First-principles data

clean Ru(0001), ordered monolayer of the carboxylic acid C7H6O2 (R-COOH → RCOO* + ½ H2, R = phenyl), Γ = 3.17 molecules nm⁻², 1/cell / rev-vdW-DF2 (remark: this kind of calculation missed its lab check; such tilts were far too large) / θ_tilt of the chains (vs surface normal) 1 °
clean Mo(110), ordered monolayer of the thiol C11H24S (R-SH → RS* + ½ H2, R = undecyl), Γ = 4.77 molecules nm⁻², 1/cell / rev-vdW-DF2 (remark: this kind of calculation missed its lab check; such tilts were far too large) / θ_tilt of the chains (vs surface normal) 34 °
clean monoclinic HfO2(-111), ordered monolayer of the carboxylic acid C11H5F17O2 (R-COOH → RCOO* + H*, R = 1H,1H,2H,2H-perfluorodecyl, H* on a surface anion), Γ = 2.29 molecules nm⁻², 1/cell / rev-vdW-DF2 (remark: this kind of calculation missed its lab check; such tilts were far too large) / θ_tilt of the chains (vs surface normal) 56 °